* amorphous In-Zn oxide (In:Zn = 1:3), 18 In atoms, defect-free, quenched sample 5: DFT (r2SCAN) (remark: such values missed their lab check, which had only other elements; a learned potential made the glass) mean absolute C_Q(¹¹⁵In) (all sites) 199 MHz, average absolute nuclear quadrupole coupling constant (C_Q) of ¹¹⁵In for the 7 sites with 5-fold oxygen coordination 201 MHz, average absolute nuclear quadrupole coupling constant (C_Q) of ¹¹⁵In for the 9 sites with 6-fold oxygen coordination 187 MHz
* amorphous In-Zn oxide (In:Zn = 1:1), 36 In atoms, defect-free, quenched sample 6: HSE06 on r2SCAN geometries (remark: such values missed their lab check, which had only other elements; a learned potential made the glass) mean absolute C_Q(¹¹⁵In) (all sites) 218 MHz, average absolute nuclear quadrupole coupling constant (C_Q) of ¹¹⁵In for the 15 sites with 5-fold oxygen coordination 254 MHz, average absolute nuclear quadrupole coupling constant (C_Q) of ¹¹⁵In for the 19 sites with 6-fold oxygen coordination 175 MHz